DFT results

Formula & Symmetry & Case & Theory & Remark & Result & observed \\
\hline
SbGaSe2Te & - & sheet & DFT-LDA & - & theoretical widest gap near the Fermi level 0.498 eV; theoretical gap between filled and empty levels 0.498 eV & - \\
Rh3PtTe8 & C2/m, #12 & neutral Rh antisite on the Te site (RhTe) (site 1 of 3), 36 atoms/cell & DFT (PBEsol) & - & density of states within about 0.4 eV of the Fermi level 0.551 states/eV per atom & - \\
Ti2AgAl5 & P4/mmm, #123 & substitutional Fe on the Al site (FeAl) (next to 8 Al and 4 Ti), 1/20 substitution & DFT (PBEsol) & - & density of states within about 0.4 eV of the Fermi level 0.491 states/eV per atom; spin polarisation near the Fermi level -9.36 %; net spin moment of the cell 1.869 μB; largest spin moment on one atom 1.930 μB & - \\
CoPtSn8 & C222, #21 & - & r2SCAN meta-GGA & - & formation energy -0.07 eV per atom & - \\
KRuTeO6 & P312, #149 & - & HSE06 hybrid DFT & not the ground state & theoretical widest gap near the Fermi level 1.779 eV; theoretical gap between filled and empty levels 1.779 eV; largest spin moment on one atom 1.821 μB & - \\
rutile (titanium(IV) oxide) & - & - & HSE06 hybrid DFT & - & theoretical widest gap near the Fermi level 3.382 eV; theoretical gap between filled and empty levels 3.382 eV & band gap 3.0 eV (rutile, bulk) \\
Nb4Pt5Sn5 & P1, #1 & substitutional Ni on the Pt site (NiPt) (7-fold site), 1/10 substitution & r2SCAN meta-GGA & - & substitution energy 0.97 eV & - \\
(110)-oriented K2NaCrF6 surface & Fm-3m, #225 & 8.8 Å slab & DFT-LDA & - & largest spin moment on one atom 2.688 μB & - \\
ScOI (scandium oxyiodide) & - & substitutional F on the O site (FO) (site 2 of 2) in a sheet, 1/8 substitution & HSE06 hybrid DFT & doubtful & work function 3.12 eV & - \\
(100)-oriented Mg3SSe2 surface & Immm, #71 & 3.8 Å slab & DFT (PBEsol) & - & surface energy 0.63 J/m² & - \\
Ti5Se4 & I4/m, #87 & substitutional P on the Se site (PSe), 1/12 substitution & r²SCAN+SOC & - & density of states within about 0.4 eV of the Fermi level 0.778 states/eV per atom & - \\
In2GaAs3 & P21, #4 & neutral Ga antisite on the In site (GaIn) (site 1 of 2), 24-atom simulation cell, with respect to the elemental phases & mBEEF & doubtful: it includes the strain energy of another functional's geometry & formation energy -0.01 eV & - \\